## amorphous In-Ga-Zn oxide (In:Ga:Zn = 2:1:2), Ga atom (bonded to 4 O; 3.53 Å from the defect) at an O vacancy holding two H (charge +2; as one H on metal and a hydroxyl; the missing O was bonded to 3 In and 1 Zn; nearest metals Zn at 1.9 Å, In at 2.1 Å, In at 2.2 Å, Ga at 3.7 Å and In at 3.8 Å)
DFT-r2SCAN results
remark: such values missed their lab check; a learned potential made the glass; the sign means little, as η is near 1
quadrupole coupling C_Q of ⁷¹Ga: -15.7 MHz
field-gradient asymmetry η: 0.90